antipolar orthorhombic (Pbca) HfO2 with Y on 6.25% of the cation sites and compensating vacancies on 1.56% of the O sites, clamped to the polar phase's (001) plane at -2% biaxial strain, in its own lowest orientation, one quasi-random Hf30Y2O63 cell by r2SCAN+rVV10 → crystal volume per cation-sublattice site 33.27 Å3, average in-plane normal stress, (σ1 + σ2)/2, tension positive -0.4 GPa
hexagonal lanthanum(III) oxide, Cr_La center, charge -1, spin 2, about C1 symmetry, nucleus: O with 1 Cr at 2.05 Å and 3 La at 2.36 to 2.38 Å, 2.05 Å from the atom with the most spin by DD-PBE0 on HSE06 geometries → isotropic hyperfine parameter a for ¹⁷O 1.28 MHz, axial component of the ¹⁷O hyperfine tensor, (A∥ − A_iso)/2 0.94 MHz, eQV_zz/h at the ¹⁷O nucleus -1.90 MHz, ∫(ρ↑ − ρ↓) dV over the atom's Voronoi cell 0.033 electrons